LDA run on TlAlS2 (I-4m2) finished: calculated band gap = 1.28 eV
rev-vdW-DF2 run on Ti2Al (P6_3/mmc) finished: lowest optical phonon at the zone centre (negative if imaginary) = 122.4 cm⁻¹
MS0 run on BaMg2InGa (Fmm2) finished: volume = 27.8 Å³/atom
MVS run on ordered Ge0.5SiSn0.5C (P3m1), +5.4% [1-100]/[11-20] shear strain finished: calculated band gap = 0.00 eV
rev-vdW-DF2 run on rhombohedral BN, +2% (0001) biaxial strain finished: energy relative to the unstrained cell = 22.57 meV/atom, mean in-plane stress, positive in tension = 19.57 GPa
revPBE0 run on GeSi3 (P-4m2), at 0.5 GPa finished: calculated band gap = 1.59 eV
HSE06 run on ordered Si0.5Ge0.5 (P6_3mc), under biaxial strain of +1% in the (10-10) plane, other dimensions fixed finished: calculated smallest direct gap = 1.240 eV, energy relative to the unstrained cell = 2.823 meV/atom, mean in-plane stress, positive in tension = 2.079 GPa
LDA run on ScAgSSe (R3m) finished: formation energy = -1.21 eV/atom
r2SCAN run on Ti5MoAu2 (P-4m2) finished: density = 9.316 g/cm³, mean distance to the nearest neighbour = 2.593 Å, lattice constant a = 5.071 Å, lattice constant c = 5.054 Å, mean distance from the Mo site to its 14 nearest neighbours = 2.940 Å
r2SCAN+SOC run on ordered Ba0.5Sr0.5SnTe2 (P2/m) finished: volume = 36.9 Å³/atom
PBEsol run on MgO2 (Pa-3) finished: lowest optical phonon at the zone centre (negative if imaginary) = 217.3 cm⁻¹, mean lattice thermal conductivity at 300 K = 35.50 W/(m K), mean lattice thermal conductivity at 300 K with a single isotope of each element = 37.49 W/(m K)
r2SCAN run on CdZn2HgSeTe3 (Cm) finished: hole mass (harmonic mean over directions) = 0.160 m_e, highest zone-centre vibration of the computed cell = 181.9 cm⁻¹, energy of mixing from CdHg3SeTe3 and CdZn3SeTe3 in the R3m structure = 3.765 meV/atom
MACE-MPA-0 (machine-learned potential) run on ordered Cs0.5Na0.5NbO3 (Pm) finished: shear modulus (Hill average) = 21.76 GPa, Young's modulus (Hill average) = 57.43 GPa, Poisson's ratio (Hill average) = 0.320, longitudinal speed of sound in a polycrystal = 4.279 km/s, transverse speed of sound in a polycrystal = 2.204 km/s, elastic Debye temperature = 290.2 K
r2SCAN run on LaNiGe2Si (I4mm) finished: resistivity times mean free path, ρλ (along c) = 46.77 10⁻¹⁶ Ω m²
LDA run on ordered Rb0.5Na0.5TaO3 (Fm-3m) finished: calculated smallest direct gap = 2.104 eV
PBEsol run on La6MoO12 (R-3), external pressure of 4 GPa (remark: without LO-TO splitting) finished: highest zone-center phonon frequency = 729 cm-1
AM05 run on FeCo4Ni (P3m1) finished: net magnetic moment = 1.59 μB/atom
HSE06 run on Mg2ScZn (F-43m) finished: calculated band gap = 0.00 eV
PBEsol run on TlScF6 (R-3), uniaxially strained by +1.2% along [0001] finished: energy relative to the unstrained cell = 0.190 meV/atom, uniaxial stress, positive in tension = 0.337 GPa
HSE06 run on HfTaW2Si2 (Fmm2) finished: lowest optical phonon at the zone centre (negative if imaginary) = 62.14 cm⁻¹
HSE06 run on Hg2CdTe3 (Imm2), on the lattice of Hg2ZnTe3 finished: calculated band gap = 0.63 eV
PET-OMAD-S (machine-learned potential) run on Zr4GeC2P (P-6m2) finished: elastic constant C44 = 120.7 GPa, Poisson's ratio (Hill average) = 0.240, longitudinal speed of sound in a polycrystal = 6.553 km/s, transverse speed of sound in a polycrystal = 3.834 km/s, elastic Debye temperature = 505.0 K
LDA run on Cd5OS4 (I-4m2) finished: lowest optical phonon at the zone centre (negative if imaginary) = 36.77 cm⁻¹
MS2 run on ordered Rb0.5K0.5MgSb (P4mm) (remark: doubtful: it includes the strain energy of another functional's geometry) finished: formation energy = -0.61 eV/atom
HSE06 run on hexagonal Ga2S3 (P6_1), +1% (11-20) biaxial strain finished: calculated smallest direct gap = 2.909 eV; vs expt.: unstrained Ga2S3 (α, monoclinic, Cc): optical gap 3.44 eV
r2SCAN run on ScBa2TaO6 (Amm2) finished: bulk modulus = 135 GPa
LDA run on Ta4GaSiN2 (P-6m2), using the V4GaSiN2 cell parameters finished: density of states within about 0.2 eV of the Fermi level = 0.395 states/eV per atom
r2SCAN+SOC run on BaCaPdGa (R3m) finished: formation energy = -0.55 eV/atom
PBEsol run on Rb2PbCd2Se4 (C2/m), uniaxially strained by +1% along [010] finished: lowest optical phonon at the zone centre (negative if imaginary) = 35.36 cm⁻¹, mean electronic relative permittivity = 6.513, long-wavelength refractive index (mean over directions) = 2.552
HSE06 run on TaPd2Al (P4/mmm), +2% (001) biaxial strain finished: volume = 15.3 Å³/atom
HSE06 run on Nb2H (C222) finished: formation energy = -0.24 eV/atom
r2SCAN run on Rb2CaCl2I2 (I4/mmm) (remark: without LO-TO splitting) finished: highest zone-center phonon frequency = 277 cm-1